amorphous In-Zn-O with In:Zn = 1:2, O atom (bonded to 3 Zn; to 1 In and 3 Zn without the defect; 1.61 Å from the defect) at interstitial H (charge +1; as a hydroxyl; nearest metals Zn at 2.2 Å, In at 2.5 Å, In at 2.7 Å, Zn at 2.8 Å and Zn at 2.9 Å) by LAK on r2SCAN geometries (remark: such values missed their lab check; a learned potential made the glass) → ¹⁷O NMR quadrupolar coupling parameter C_Q 2.48 MHz
amorphous In-Ga-O with In:Ga = 1:2, O atom (bonded to 2 In and 1 Ga; 2.57 Å from the defect) at an O vacancy holding one H (charge +1; as H on metal; the missing O was bonded to 1 In and 3 Ga; nearest metals Ga at 1.9 Å, Ga at 1.9 Å, Ga at 2.2 Å, In at 2.3 Å and Ga at 3.4 Å) by r²SCAN (remark: such values missed their lab check; a learned potential made the glass) → ¹⁷O NMR quadrupolar coupling parameter C_Q -4.05 MHz, asymmetry parameter of the nuclear quadrupole interaction 0.71
amorphous In-Ga-Zn oxide (In:Ga:Zn = 4:1:1), O atom (bonded to 3 In; 3.13 Å from the defect) at interstitial H (charge -1; as H on metal; nearest metals Zn at 1.7 Å, In at 1.9 Å, In at 3.1 Å, Zn at 3.2 Å and In at 3.2 Å) by HSE06 on r2SCAN geometries (remark: such values missed their lab check; a learned potential made the glass; usually not the lowest form at this charge) → ¹⁷O NMR quadrupolar coupling parameter C_Q 5.82 MHz
amorphous In-Zn-O with In:Zn = 5:1, O atom (bonded to 3 In and 1 Zn; 3.87 Å from the defect) at an O vacancy (charge +2; the missing O was bonded to 2 In and 1 Zn; nearest metals Zn at 2.1 Å, In at 2.5 Å, In at 2.5 Å, Zn at 2.6 Å and In at 3.4 Å) by HSE06 on r2SCAN geometries (remark: such values missed their lab check; a learned potential made the glass) → ¹⁷O NMR quadrupolar coupling parameter C_Q 3.94 MHz